{"formula": "CaK₆TeSe₃", "sg": "P6₃mc", "case": "element: K", "xc": "r2SCAN+rVV10, harmonic", "RMS displacement of K along one axis at 298 K (r2SCAN) [angstrom]": 0.180}
{"formula": "HgK₆TeSe₃", "sg": "P6₃mc", "case": "element: K", "xc": "r2SCAN+rVV10, harmonic", "RMS displacement of K along one axis at 298 K (r2SCAN) [angstrom]": 0.170}